Simulation summary

- Si, S substitutional paired with the O interstitial (S_Si–O_i), charge +1, C1 symmetry, local vibrational mode: the 2nd highest of 2, mainly a stretch of Si-O: r²SCAN mode frequency (harmonic) 643 cm-1, ω_harm (64-site cell, 1 k-point) 648 cm-1, harmonic vibrational frequency with ¹⁸O substituted for ¹⁶O at the defect O atom 639 cm-1
- amorphous SiO2 surface model (OH coverage = 4.1 nm⁻²), band of the bend of OH bonded to Si (mixed with the Si-O stretch of OH bonded to Si; the higher in wavenumber of 2 such; one mode per cell) at the reacting site before the step O-H* + O-HfCl3* → (O)2HfCl2* + HCl (earlier: HfCl4 binds at O-H and loses Cl as HCl), 1.5 nm² cell: r2SCAN+rVV10 (remark: such values missed their lab check in r2SCAN+rVV10; one small patch, and a learned potential made the glass) harmonic normal-mode frequency 929 cm-1